Ga3Al5P5As3 in Cm by r2SCAN meta-GGA -> lattice parameter along the a axis 25.70 Å, lattice parameter b 3.923 Å, lattice constant c 6.792 Å
CdHg6SeTe6 in Imm2 by Stillinger-Weber (force field) -> average volume per atom 33 Å³/atom
Zr4RhGe(100) surface in I422, 6.5 Å thick layer by HSE06 hybrid DFT -> E_vac − EF 3.1 eV
Ti4Co3IrRh4 in P2/c by r2SCAN meta-GGA -> formation energy from the elements -0.5 eV per atom
La8Sn5P in I-4, V_La^{0} (9-fold site), 28-atom host supercell by r²SCAN+SOC -> density of states within about 0.4 eV of the Fermi energy 0.535 states/eV per atom
VWIr2 in P4/mmm by rMS-RPBEl -> density of states within about 0.4 eV of the Fermi energy 0.768 states/eV per atom
Ba2Ag3Se2S2(100) surface in I4/mmm, 7.1 Å thick layer by HSE06 hybrid DFT -> E_vac − EF 4.8 eV
Cu3Ge (copper germanide) in Pm-3m, (311) surface plane, 5.5 Å thick layer by DFT (PBEsol) -> E_vac − EF 4.5 eV [measured: Cu3Ge (Pmmn): work function = 4.47 eV (epitaxial film on sapphire, average value, Kelvin probe force microscopy)]